compound  symmetry  case  method  remark  result
gas-phase dissociative electron attachment e⁻ + SnH3(iPr) → SnH3⁻ + iPr  -  -  PBE0-D3(BJ)//ωB97X-D3(BJ)  not checked against measurements  0 K thermochemical threshold energy 0.61 eV
gas-phase reaction Hf(nPr)Cl3 → HfHCl3 + propene  -  -  transition-state theory on r²SCAN-D4//PBE0-D3(BJ)  not checked against measurements; the saddle lies below the separated products  lg(k∞/s⁻¹) at T = 200 °C 0.1; lg(k∞/s⁻¹) at T = 300 °C 2.4; lg(k∞/s⁻¹) at T = 400 °C 4.0
bare Mo(110)  -  band of the antisymmetric C-H stretch of CH3 bonded to C (2 modes per cell) at the reacting site after the step EtSH → SEt* + H* (EtSH dissociates at a bond to H), 1.1 nm² cell  r²SCAN+rVV10  the product may have lower forms  mean bond distance of the stretching bonds 1.093 angstrom; Cartesian IFC between the bonded atoms in the bond direction 29.8 eV/Å²
amorphous In-Zn oxide (In:Zn = 1:3)  -  O atom (bonded to 1 In and 3 Zn; 3.62 Å from the defect) at an O vacancy holding two H (charge +2; as one H on metal and a hydroxyl; the missing O was bonded to 1 In and 3 Zn; nearest metals Zn at 1.9 Å, Zn at 1.9 Å, In at 2.4 Å, Zn at 2.5 Å and Zn at 3.0 Å)  r2SCAN  such values missed their lab check; a learned potential made the glass  ¹⁷O quadrupolar coupling constant C_Q 1.01 MHz; asymmetry η_Q of the quadrupole coupling tensor 0.88
hexagonal La₂O₃  No. 164  missing La atom complexed with N incorporated on the O sublattice, charge +1, spin 1/2, on the O site with 4 La at a mean 2.39 Å, about C1 symmetry, nucleus: N with 2 O at 1.36 to 1.37 Å and 3 La at 2.96 to 3.26 Å, part of the defect and with the most spin  DD-PBE0 on HSE06 geometries  -  isotropic hyperfine parameter A_iso of ¹⁴N 39.3 MHz; axial part b of the ¹⁴N hyperfine interaction (A∥ = a_iso + 2b) 39.5 MHz; ¹⁴N NQCC 4.97 MHz; spin-up minus spin-down electron count in the atom's Voronoi cell 0.657 electrons
clean Ru(0001)  -  reaction Et* + H* → C2H6 (ligand's removal by adsorbed hydrogen; following C2H6 → Et* + H*), 1.01 nm² cell  transition-state theory on r²SCAN+rVV10  not checked against measurements  log k (base 10, s⁻¹), 100 °C 0.7; log k (base 10, s⁻¹), 200 °C 3.6; log k (base 10, s⁻¹), 300 °C 5.4; log k (base 10, s⁻¹), 400 °C 6.7
cubic Si  No. 227  interstitial N at the perfect 60° dislocation, Burgers vector 1/2⟨110⟩, line along ⟨110⟩, glide plane (111), core structure: glide set, with a 5/7 ring and its core atoms paired along the line, one defect per 15.4 Å of line  HSE06 on r²SCAN geometries  the same calculation in r2SCAN missed its lab check  E_b to the dislocation (E_b > 0 attractive), E_F − E_VBM = 0.23 eV 1.78 eV; E_b to the dislocation (E_b > 0 attractive), E_F − E_VBM = 0.73 eV 1.90 eV
surface decomposition of MoOBr* to MoO* + Br* on the Si termination of tetragonal-phase MoSi₂(112)  -  -  harmonic transition-state theory on rev-vdW-DF2  this method missed its lab check on barriers  log10(k_1/s⁻¹), forward step, T = 200 °C 6.3; log10(k_1/s⁻¹), forward step, T = 300 °C 7.4; log10(k_1/s⁻¹), forward step, T = 400 °C 8.1; 300 °C reverse rate constant per site at unit coverages, log10(k/s⁻¹) 9.1
Σ29 symmetric tilt GB with boundary plane (520) and rotation axis [001] in face-centred cubic Au  -  -  RPBE  the same calculation in r2SCAN missed its lab check; may depend on the cell's size  grain boundary formation energy 0.346 J m⁻²
the gas-phase reaction HF + Si(NH2)4 → NH3 + SiF(NH2)3  -  second reactant: a molecular model of an amino group; surface modeled: silicon nitride  transition-state theory with Eckart tunneling on PBE0-D3(BJ)//ωB97X-D3(BJ)  not checked against measurements; part of the path wasn't followed, so the barrier may be higher; overstated, as the saddle lies below the reactants  log10 of the high-pressure-limit rate constant (cm³ molecule⁻¹ s⁻¹) at 100 °C -13.3; log10 of the high-pressure-limit rate constant (cm³ molecule⁻¹ s⁻¹) at 200 °C -13.3; log10 of the high-pressure-limit rate constant (cm³ molecule⁻¹ s⁻¹) at 300 °C -13.3; log10 of the high-pressure-limit rate constant (cm³ molecule⁻¹ s⁻¹) at 400 °C -13.2
wurtzite Al₀.₅₇₄Mg₀.₂₁₃Hf₀.₂₁₃N, 180° domain wall, (10-10) wall plane  -  the zigzag inversion boundary IDB*, one random arrangement of 216 sites  r²SCAN+rVV10  not checked against measurements  domain wall energy 187 mJ/m²; mean DW migration barrier, planar wall, per step 243 mJ/m²
α-cristobalite SiO₂ (101) with silanol number α_OH = 4.9 nm⁻² (single silanols)  -  surface Si atom (bonded to 3 O, and to C of the adsorbate; 1.6 Å below the adsorbate-free surface's top heavy atom) beside reacted C2H2 (turned into C2H3O (with OH from the slab, on Si)), coverage 0.61 per nm²  r²SCAN+rVV10  other products may be lower  smallest bond length d(Si–O) 1.62 angstrom; longest Si-O bond distance 1.63 angstrom; substrate–adsorbate bond distance d(Si–C) 1.83 angstrom